{"formula": "HfCl4 on amorphous HfO2 (6.7 F per nm²)", "case": "undissociated, 0.84 molecules/nm²", "xc": "RPA@PBEsol//r²SCAN+rVV10", "remark": "not checked against measurements; one small patch, and a learned potential made the glass; the surface is metastable, as it has a lower form; a bond of the surface opens", "E_ads (negative for stable adsorption) [eV]": -1.79}
{"formula": "atomic Cl adsorbed on Ru(0001) precovered with 11.8 O per nm²", "case": "1.02 nm² cell", "xc": "r²SCAN+rVV10//rev-vdW-DF2", "remark": "the same calculation in rev-vdW-DF2 missed its lab check on clean surfaces", "adsorption energy (negative values indicate binding) [eV]": -3.00, "ΔE_ads relative to the clean surface (positive = weaker adsorption) [eV]": 1.20}
{"formula": "3-hexyne adsorbed on bare monoclinic WO3(001)", "case": "undissociated, 0.92 molecules/nm²", "xc": "rev-vdW-DF2//r²SCAN+rVV10", "remark": "the gap nearly closes, so it's sensitive to the cell and method", "E_ads (negative for stable adsorption) [eV]": -1.54}
{"formula": "Pd(111) with adsorbed SiCl4 and no other surface species or termination layer", "case": "undissociated, 0.95 molecules/nm²", "xc": "vdW-DF2", "remark": "the same calculation in r2SCAN+rVV10 missed its lab check; at best metastable, as a reacted form is lower in r2SCAN+rVV10", "E_ads (negative for stable adsorption) [eV]": 0.11}
{"formula": "Cr(CO)6 adsorption complex on OH-covered amorphous SiO2, with 4.1 OH groups/nm²", "case": "undissociated, 0.69 molecules/nm²", "xc": "r²SCAN+rVV10", "remark": "this method missed its lab check; one small patch, and a learned potential made the glass; the surface is metastable, as it has a lower form", "E_ads (negative for stable adsorption) [eV]": -0.74}
{"formula": "EtCpH adsorbed on Al-terminated RuAl(100)", "case": "EtCpH: 1-ethylcyclopentadiene", "xc": "rev-vdW-DF2", "remark": "this method missed its lab check", "adsorption energy (negative values indicate binding) [eV]": -1.49, "formation energy relative to CH4(g) and H2(g) [eV]": 5.62}
{"formula": "SiF2 adsorbed on the Mo (110) facet", "xc": "rev-vdW-DF2", "remark": "this method missed its lab check", "adsorption energy (negative values indicate binding) [eV]": -2.40, "formation energy referenced to gas-phase HF, SiH4 and H2 [eV]": -3.50}
{"formula": "HfCl4 adsorbed at bare 4H-SiC (11-20)", "case": "undissociated, 0.93 molecules/nm²", "xc": "r²SCAN+rVV10", "remark": "this method missed its lab check", "E_ads (negative for stable adsorption) [eV]": -3.04}
{"formula": "BF3/Si(111):H, with each top-layer Si bonded to a single H", "case": "undissociated, 0.87 molecules/nm²", "xc": "HSE06-D3//r²SCAN+rVV10", "remark": "not checked against measurements", "E_ads (negative for stable adsorption) [eV]": -0.16}
{"formula": "pyridine adsorbed on hydroxylated rutile SnO2(110), with 4.7 terminal OH and 4.7 bridging OH per nm²", "case": "undissociated, 0.78 molecules/nm²", "xc": "r²SCAN+rVV10", "remark": "not checked against measurements; depends on the slab's thickness", "E_ads (negative for stable adsorption) [eV]": -0.74}
{"formula": "iPrOH adsorbed on amorphous Al2O3 with 7.2 F per nm²", "case": "coverage 0.90 per nm², intact", "xc": "r²SCAN+rVV10", "remark": "not checked against measurements; one small patch, and a learned potential made the glass; the surface is metastable, as it has a lower form", "E_ads (negative for stable adsorption) [eV]": -1.76}
{"formula": "RuO4 on an AlN(0001) slab with NH2 on three out of four top Al atoms and NH3 on the others", "case": "undissociated, 1.00 molecules/nm²", "xc": "RPBE-D3//r²SCAN+rVV10", "remark": "not checked against measurements; the gap nearly closes, so it's sensitive to the cell and method; the slab has an unscreened polarization field", "E_ads (negative for stable adsorption) [eV]": -0.54}
{"formula": "RuCpEt(CO)2 adsorbed on bare θ-TaN(0001), ending in Ta", "case": "undissociated, 1.12 molecules/nm²", "xc": "rev-vdW-DF2", "remark": "the same calculation in r2SCAN+rVV10 missed its lab check; the surface is metastable, as it has a lower form; at best metastable, as a reacted form is lower in r2SCAN+rVV10", "E_ads (negative for stable adsorption) [eV]": -5.72}
{"formula": "NH3 adsorbed on W(110)", "xc": "rev-vdW-DF2", "remark": "this method missed its lab check", "adsorption energy (negative values indicate binding) [eV]": -1.21}
{"formula": "TiBr4 on beta-Si3N4 (0001) having 6.0 NH2/nm² plus 6.0 NH/nm²", "case": "undissociated, 0.67 molecules/nm²", "xc": "ωB97M-V//r²SCAN+rVV10", "remark": "not checked against measurements", "E_ads (negative for stable adsorption) [eV]": -0.93}
{"formula": "WOI adsorbed on Si-terminated t-WSi2(112)", "xc": "optB88-vdW//rev-vdW-DF2", "remark": "the same calculation in rev-vdW-DF2 missed its lab check", "adsorption energy (negative values indicate binding) [eV]": -6.15, "energy of formation from W(s), HI(g), H2O(g) and H2(g) [eV]": -2.35}
{"formula": "CH3C(CH2)CH3 on Al/Co-terminated CoAl(110)", "xc": "rev-vdW-DF2", "remark": "this method missed its lab check", "adsorption energy (negative values indicate binding) [eV]": -1.22, "formation energy relative to CH4(g) and H2(g) [eV]": 2.07}
{"formula": "H2O on the hydrogen-terminated diamond (111) surface (one H per top-layer C atom)", "case": "undissociated, 1.14 molecules/nm²", "xc": "RPA@PBEsol//r²SCAN+rVV10", "remark": "not checked against measurements", "E_ads (negative for stable adsorption) [eV]": -0.05}
{"formula": "di-sec-butylamine adsorbed on bare Cu(111)", "case": "coverage 0.67 per nm², intact", "xc": "r²SCAN+rVV10", "remark": "this method missed its lab check", "E_ads (negative for stable adsorption) [eV]": -1.35}
{"formula": "atomic Cl adsorbed on hydroxylated wurtzite ZnO(10-10), with 3.0 terminal OH, 3.0 bridging OH and 3.0 H2O per nm²", "case": "adsorbate loading of 0.75 per nm²", "xc": "HSE06-D3//r²SCAN+rVV10", "remark": "not checked against measurements", "E_ads (negative for stable adsorption) [eV]": -0.96, "adsorption energy relative to ½ Cl2 [eV]": 0.36}
{"formula": "HCl* on hexagonal La2O3(0001) hydroxylated to 10.0 OH per nm²", "case": "undissociated, 0.83 molecules/nm²", "xc": "RPBE-D3//r²SCAN+rVV10", "remark": "not checked against measurements; one of several forms of this termination; the surface is metastable, as it has a lower form; at best metastable, as a reacted form is lower in r2SCAN+rVV10", "E_ads (negative for stable adsorption) [eV]": -0.19}
{"formula": "Ir(acac)(CO)2 surface species (acac = 2,4-pentanedionate) on (211)-oriented Ir", "case": "acac: acetylacetonate", "xc": "optB88-vdW//rev-vdW-DF2", "remark": "the same calculation in rev-vdW-DF2 missed its lab check", "adsorption energy (negative values indicate binding) [eV]": -4.24, "energy of formation from Ir(s), CH4(g), H2O(g) and H2(g) [eV]": 5.07}
{"formula": "C6H6/TiSi2(021) adsorption system (C49 phase, Si outermost layer, axes ordered a < c < b)", "xc": "r²SCAN+rVV10//rev-vdW-DF2", "remark": "the same calculation in rev-vdW-DF2 missed its lab check", "adsorption energy (negative values indicate binding) [eV]": -0.51, "formation energy relative to CH4(g) and H2(g) [eV]": 6.76}
{"formula": "PF3 on O/Rh(111) at an O precoverage of 6.0 atoms/nm²", "case": "1.01 nm² surface supercell", "xc": "r²SCAN+rVV10//rev-vdW-DF2", "remark": "the same calculation in rev-vdW-DF2 missed its lab check on clean surfaces; the slab's lower magnetic state isn't used", "adsorption energy (negative values indicate binding) [eV]": -2.24, "ΔE_ads relative to the clean surface (positive = weaker adsorption) [eV]": 0.04}